Relaxed structures from a DFT study of one impact of a neutral 50 eV Ar atom on a rearranged form of amorphous Si3N4 with F and NH; on a line that passes 1.59 Å from H 1.0 Å below the top and 1.66 Å from N 1.8 Å below the top

They can include metastable forms, forms that only their symmetry keeps from distorting, and reference structures, such as a clean host or a free molecule. Many lattices were held, and may come from another functional. Learned potentials proposed many of the starting structures, and made any amorphous part.

A slab (10 F, 36 H, 82 N and 62 Si atoms), relaxed in PBEsol with the first 54 atoms held:
190
Lattice="-10.1355 10.8538 0 -11.3213 -10.8538 0 0 0 22.8" pbc="T T F"
H -9.133 -6.306 2
H -8.54 4.547 2
H -11.556 -6.593 2.169
H -15.703 2.331 2.18
H -4.975 2.331 2.18
H -10.963 4.261 2.169
H -18.052 -3.519 2.398
H -7.324 -3.519 2.398
H -15.069 -2.802 2.417
H -4.34 -2.802 2.417
H -17.973 2.948 2.589
H -7.245 2.948 2.589
H -15.792 -0.397 2.727
H -5.063 -0.397 2.727
H -16.229 4.859 2.786
H -5.5 4.859 2.786
Si -10.314 -6.276 2.898
Si -9.721 4.578 2.898
H -9.366 -2.286 3.009
H -8.773 8.568 3.009
H -11.715 -9.051 3.179
H -11.122 1.802 3.179
N -7.587 -3.935 3.282
N -6.995 6.919 3.282
N -13.239 -4.598 3.483
H -19.083 -0.472 3.474
H -8.355 -0.472 3.474
Si -16.265 1.868 3.478
Si -5.536 1.868 3.478
N -17.746 2.662 3.536
N -7.018 2.662 3.536
N -12.646 6.255 3.483
H -10.863 -1.938 3.608
N -15.983 0.144 3.553
N -5.254 0.144 3.553
H -12.725 0.884 3.606
H -1.996 0.884 3.606
H -10.27 8.916 3.608
N -10.362 -4.662 3.706
Si -14.621 -3.364 3.714
Si -3.893 -3.364 3.714
N -9.769 6.191 3.706
N -13.318 0.096 3.828
N -2.59 0.096 3.828
Si -6.53 -5.104 3.882
Si -9.091 -3.468 3.867
Si -5.938 5.75 3.882
Si -8.498 7.385 3.867
N -11.715 -2.3 4.019
N -11.122 8.554 4.019
N -10.128 -7.307 4.276
N -9.535 3.546 4.276
N -18.792 -0.411 4.433
N -8.064 -0.411 4.433
Si -11.818 -3.996 4.28
Si -11.225 6.858 4.28
Si -11.462 -8.443 4.54
Si -10.869 2.411 4.54
N -15.899 -4.214 4.55
N -5.171 -4.214 4.55
Si -14.773 0.458 4.666
Si -4.044 0.458 4.666
N -12.951 -7.51 4.765
Si -8.427 -7.429 4.811
Si -13.34 -5.805 4.821
N -14.247 -2.106 4.802
N -3.518 -2.106 4.802
Si -12.758 -1.189 4.824
Si -2.03 -1.189 4.824
N -15.086 2.164 4.796
N -4.357 2.164 4.796
N -12.358 3.343 4.765
Si -7.835 3.425 4.811
Si -12.747 5.049 4.821
N -7.438 -5.995 5.117
N -6.845 4.858 5.117
N -10.878 -9.758 5.617
N -8.952 -3.035 5.587
Si -19.29 0.8 5.601
Si -8.561 0.8 5.601
N -10.285 1.095 5.617
N -8.359 7.818 5.587
N -12.238 -4.853 5.743
Si -18.598 -1.615 5.654
Si -7.87 -1.615 5.654
Si -13.873 3.029 5.665
Si -3.145 3.029 5.665
N -11.645 6.001 5.743
N -14.737 -6.114 5.862
N -14.144 4.739 5.862
N -18.39 2.226 6.042
N -7.662 2.226 6.042
N -17.045 -2.127 6.102
N -6.317 -2.127 6.102
Si -15.359 -1.83 6.101
Si -4.63 -1.83 6.101
Si -15.576 -4.625 6.234
Si -4.848 -4.625 6.234
N -15.033 -0.131 6.296
N -4.305 -0.131 6.296
N -12.428 -0.498 6.431
N -1.699 -0.498 6.431
N -18.962 -0.354 6.834
N -8.233 -0.354 6.834
Si -7.328 -5.793 6.85
Si -6.735 5.06 6.85
Si -10.895 0.054 7.023
Si -0.167 0.054 7.023
N -14.903 -3.194 7.115
N -4.175 -3.194 7.115
N -13.267 2.138 7.052
N -2.539 2.138 7.052
Si -9.339 -3.802 7.182
Si -13.686 0.427 7.2
Si -2.957 0.427 7.2
Si -8.746 7.052 7.182
N -16.973 -4.561 7.281
N -6.245 -4.561 7.281
N -8.947 -5.538 7.355
Si -12.028 -5.197 7.394
N -8.354 5.316 7.355
Si -11.435 5.656 7.394
N -16.759 3.698 7.61
N -6.03 3.698 7.61
N -11.474 -6.835 7.717
Si -17.26 -2.865 7.725
Si -6.532 -2.865 7.725
Si -17.781 2.363 7.7
Si -7.052 2.363 7.7
N -10.881 4.018 7.717
N -10.941 -3.955 7.86
N -10.516 -1.362 7.94
N -10.348 6.899 7.86
N -9.923 9.492 7.94
Si -12.508 -8.2 8.078
Si -11.915 2.654 8.078
N -8.23 -2.843 8.219
N -7.637 8.011 8.219
N -11.543 -9.613 8.338
Si -18.055 -0.277 8.285
Si -7.327 -0.277 8.285
N -10.95 1.24 8.338
Si -9.853 -6.657 8.361
N -13.443 -5.097 8.383
N -16.978 1.049 8.41
N -6.249 1.049 8.41
H -16.199 3.936 8.438
H -5.471 3.936 8.438
Si -9.26 4.196 8.361
N -12.85 5.757 8.383
N -9.113 -8.215 8.636
Si -14.197 -3.598 8.632
N -8.52 2.639 8.636
Si -13.604 7.256 8.632
N -16.787 -1.442 8.698
N -6.058 -1.442 8.698
Si -11.427 -2.58 8.79
N -14.168 0.129 8.84
N -3.44 0.129 8.84
Si -10.834 8.274 8.79
Si -9.264 -1.663 9.109
Si -8.671 9.191 9.109
H -13.446 -5.769 9.164
N -13.068 -2.464 9.169
Si -15.851 -0.034 9.173
Si -5.122 -0.034 9.173
H -12.853 5.084 9.164
N -12.475 8.39 9.169
Si -10.082 -9.503 9.33
H -13.414 -1.488 9.306
H -2.685 -1.488 9.306
Si -9.489 1.351 9.33
F -13.22 -7.852 9.502
N -19.291 -0.13 9.491
N -8.563 -0.13 9.491
F -12.627 3.001 9.502
H -13.662 0.631 9.587
H -2.934 0.631 9.587
F -9.991 -5.985 9.818
F -15.337 -3.769 9.757
F -4.609 -3.769 9.757
F -9.398 4.869 9.818
N -10.357 -2.419 10.165
N -9.764 8.435 10.165
F -10.565 -9.062 10.786
H -10.159 -3.165 10.839
F -15.896 0.133 10.767
F -5.167 0.133 10.767
F -9.972 1.792 10.786
H -9.567 7.689 10.839

A slab (10 F, 36 H, 82 N and 62 Si atoms), relaxed in RPBE with the first 54 atoms held:
190
Lattice="-10.1355 10.8538 0 -11.3213 -10.8538 0 0 0 22.8" pbc="T T F"
H -9.133 -6.306 2
H -8.54 4.547 2
H -11.556 -6.593 2.169
H -15.703 2.331 2.18
H -4.975 2.331 2.18
H -10.963 4.261 2.169
H -18.052 -3.519 2.398
H -7.324 -3.519 2.398
H -15.069 -2.802 2.417
H -4.34 -2.802 2.417
H -17.973 2.948 2.589
H -7.245 2.948 2.589
H -15.792 -0.397 2.727
H -5.063 -0.397 2.727
H -16.229 4.859 2.786
H -5.5 4.859 2.786
Si -10.314 -6.276 2.898
Si -9.721 4.578 2.898
H -9.366 -2.286 3.009
H -8.773 8.568 3.009
H -11.715 -9.051 3.179
H -11.122 1.802 3.179
N -7.587 -3.935 3.282
N -6.995 6.919 3.282
N -13.239 -4.598 3.483
H -19.083 -0.472 3.474
H -8.355 -0.472 3.474
Si -16.265 1.868 3.478
Si -5.536 1.868 3.478
N -17.746 2.662 3.536
N -7.018 2.662 3.536
N -12.646 6.255 3.483
H -10.863 -1.938 3.608
N -15.983 0.144 3.553
N -5.254 0.144 3.553
H -12.725 0.884 3.606
H -1.996 0.884 3.606
H -10.27 8.916 3.608
N -10.362 -4.662 3.706
Si -14.621 -3.364 3.714
Si -3.893 -3.364 3.714
N -9.769 6.191 3.706
N -13.318 0.096 3.828
N -2.59 0.096 3.828
Si -6.53 -5.104 3.882
Si -9.091 -3.468 3.867
Si -5.938 5.75 3.882
Si -8.498 7.385 3.867
N -11.715 -2.3 4.019
N -11.122 8.554 4.019
N -10.128 -7.307 4.276
N -9.535 3.546 4.276
N -18.792 -0.411 4.433
N -8.064 -0.411 4.433
Si -11.818 -3.997 4.293
Si -11.225 6.857 4.293
Si -11.467 -8.451 4.538
Si -10.874 2.403 4.538
N -15.904 -4.208 4.565
N -5.176 -4.208 4.565
Si -14.775 0.46 4.68
Si -4.046 0.46 4.68
N -12.96 -7.516 4.768
Si -8.426 -7.433 4.827
Si -13.342 -5.805 4.841
N -14.251 -2.107 4.82
N -3.523 -2.107 4.82
Si -12.754 -1.184 4.843
Si -2.025 -1.184 4.843
N -15.097 2.171 4.813
N -4.369 2.171 4.813
N -12.367 3.338 4.768
Si -7.833 3.421 4.827
Si -12.749 5.049 4.841
N -7.441 -5.991 5.145
N -6.848 4.863 5.145
N -10.897 -9.757 5.644
N -8.973 -3.034 5.616
Si -19.309 0.802 5.623
Si -8.581 0.802 5.623
N -10.304 1.097 5.644
N -8.38 7.82 5.616
Si -18.612 -1.613 5.674
Si -7.884 -1.613 5.674
Si -13.879 3.029 5.692
Si -3.151 3.029 5.692
N -12.237 -4.848 5.775
N -11.644 6.006 5.775
N -14.741 -6.11 5.89
N -14.148 4.744 5.89
Si -15.354 -1.831 6.138
Si -4.626 -1.831 6.138
N -18.402 2.231 6.083
N -7.674 2.231 6.083
N -17.054 -2.114 6.151
N -6.326 -2.114 6.151
Si -15.576 -4.612 6.266
Si -4.847 -4.612 6.266
N -15.041 -0.123 6.323
N -4.312 -0.123 6.323
N -12.422 -0.51 6.475
N -1.694 -0.51 6.475
Si -7.334 -5.787 6.894
N -19.011 -0.359 6.874
N -8.283 -0.359 6.874
Si -6.741 5.067 6.894
Si -10.893 0.045 7.105
Si -0.164 0.045 7.105
N -13.277 2.148 7.098
N -2.548 2.148 7.098
Si -9.366 -3.789 7.244
N -14.87 -3.186 7.165
N -4.141 -3.186 7.165
Si -13.692 0.426 7.246
Si -2.964 0.426 7.246
Si -8.773 7.064 7.244
N -16.974 -4.55 7.325
N -6.246 -4.55 7.325
N -8.955 -5.525 7.426
Si -12.054 -5.188 7.446
N -8.362 5.328 7.426
Si -11.461 5.665 7.446
N -16.754 3.705 7.668
N -6.025 3.705 7.668
N -11.479 -6.817 7.805
Si -17.288 -2.856 7.784
Si -6.56 -2.856 7.784
Si -17.796 2.377 7.759
Si -7.068 2.377 7.76
N -10.886 4.037 7.805
N -10.975 -3.94 7.937
N -10.382 6.914 7.937
Si -12.523 -8.188 8.148
N -10.568 -1.349 8.103
Si -11.93 2.666 8.148
N -9.975 9.505 8.103
N -8.258 -2.842 8.303
Si -18.083 -0.283 8.339
Si -7.354 -0.283 8.339
N -7.665 8.012 8.303
N -11.538 -9.595 8.411
N -13.479 -5.115 8.443
N -10.946 1.259 8.411
N -12.886 5.739 8.443
Si -9.858 -6.628 8.472
N -16.996 1.046 8.453
N -6.268 1.046 8.453
H -16.232 3.951 8.514
H -5.503 3.951 8.514
Si -9.265 4.226 8.472
N -9.108 -8.19 8.744
Si -14.238 -3.618 8.722
N -8.515 2.663 8.744
Si -13.645 7.236 8.722
N -16.803 -1.446 8.776
N -6.075 -1.446 8.776
Si -11.451 -2.601 8.941
N -14.18 0.136 8.898
N -3.451 0.136 8.898
Si -10.858 8.253 8.941
H -13.453 -5.761 9.238
Si -9.284 -1.667 9.239
Si -15.866 -0.023 9.243
Si -5.138 -0.023 9.243
H -12.86 5.093 9.238
Si -8.691 9.187 9.239
Si -10.087 -9.486 9.436
N -13.101 -2.525 9.367
Si -9.495 1.368 9.436
N -12.508 8.329 9.367
F -13.27 -7.865 9.576
H -13.426 -1.567 9.566
H -2.697 -1.567 9.566
N -19.291 -0.124 9.587
N -8.563 -0.124 9.587
H -13.678 0.647 9.635
H -2.95 0.647 9.635
F -12.677 2.989 9.576
F -15.421 -3.839 9.816
F -4.693 -3.839 9.816
F -9.98 -5.961 9.955
F -9.387 4.893 9.955
N -10.357 -2.447 10.321
N -9.764 8.406 10.322
F -15.911 0.167 10.846
F -5.182 0.167 10.846
F -10.58 -9.056 10.911
F -9.987 1.798 10.911
H -10.126 -3.219 10.951
H -9.533 7.635 10.951
